Computed values

| Crystal | Case | Theory | Remark | ¹⁰¹Ru HFC tensor eigenvalue with the smallest absolute value [MHz] | Intermediate-magnitude principal value of the ¹⁰¹Ru hyperfine tensor [MHz] | Principal component of the ruthenium-101 hyperfine interaction with the greatest magnitude [MHz] | Core-polarization part of the isotropic ¹⁰¹Ru hyperfine coupling [MHz] |
|---|---|---|---|---|---|---|---|
| monoclinic HfO2 | ruthenium on the hafnium site, charge +2, spin 1, about C1 symmetry, nucleus: Ru with 7 O at 1.85 to 2.13 Å, part of the defect and with the most spin | HSE06 hybrid DFT | transition-metal guests' couplings missed their lab check; the orbital term is left out, and may be large | 47.1 | 66.0 | 82.5 | 20.7 |